First-principles data

Q: What does B3LYP-D4/C-PCM give for the first transition state in the aqueous cleavage of the Si-C bond of Si(CH2SiH3)F2-CH2SiH3 (a cluster model of SiC or SiCO) by HF (3 further explicit waters, etchant at 1 mol/L, associative path; at this point: Si-F forms and H transfer)?
A: The Si–C_LG distance (LG: leaving group) is 1.850 Å, the abs(ν_imag) is 204 cm⁻¹, the length of the forming Si–F bond is 2.275 Å and the ∠(incoming group···central atom–leaving group) is 83 deg.

Task: estimate the ωB97X-D3(BJ) result for gaseous SiMe2(SiMe3) (name: dimethyl(trimethylsilyl)silicon).
Answer: Si–C distance (center to ligand) 1.886 Å, r(Si-Si) 2.325 Å, C-Si-C angle (at the central atom) 109 degrees and C-Si-Si angle (at the central atom) 112 degrees